DFT results

Calculations on the (131) surface of CaNiAs2 (Cmcm) (no spin) with r²SCAN yield a work function of 4.0 eV.